| Crystal | Space group | System | Method | Remark | ⁶⁹Ga A-tensor eigenvalue of least magnitude [MHz] | Middle principal value of A(⁶⁹Ga) by magnitude [MHz] | ⁶⁹Ga A-tensor eigenvalue of largest magnitude [MHz] |
|---|---|---|---|---|---|---|---|
| wurtzite GaN | P63mc | F on N's site next to Li on Ga's site, charge +1, spin 1/2, about Cs symmetry, nucleus: Ga with 4 N at 1.94 to 1.95 Å, 4.39 Å from the atom with the most spin, mean of 2 alike | hybrid DFT (HSE06) | the isotropic part lacks core polarization | -6.21 | -8.75 | -9.09 |